{"compound": "BiLiO2", "space_group": "P4/nmm", "method": "r2SCAN+rVV10", "calculated band-gap energy [eV]": 1.28}
{"compound": "Hf0.371Zr0.629S2", "space_group": "P-3m1", "system": "substitutionally disordered alloy", "method": "hybrid DFT (HSE06)", "calculated band-gap energy [eV]": 1.72}
{"compound": "Ta1.25V0.75O5", "space_group": "C2/c", "system": "substitutionally disordered alloy", "method": "hybrid DFT (HSE06)", "calculated band-gap energy [eV]": 3.20}
{"compound": "Cu0.25Ag0.75GaSe2", "space_group": "I-42d", "system": "substitutionally disordered alloy", "method": "hybrid DFT (HSE06)", "calculated band-gap energy [eV]": 1.33}
{"compound": "NpS2I2", "space_group": "C2/m", "method": "r2SCAN+rVV10", "calculated band-gap energy [eV]": 0.92}
{"compound": "Hf0.625V0.375O2", "space_group": "P21/c", "system": "substitutionally disordered alloy", "method": "hybrid DFT (HSE06)", "calculated band-gap energy [eV]": 2.41}
{"compound": "Al3CuP2Se2", "space_group": "P-4m2", "method": "DFT (r2SCAN)", "calculated band-gap energy [eV]": 1.20}
{"compound": "monoclinic Ta6S", "method": "DFT (r2SCAN)", "calculated band-gap energy [eV]": 0.00}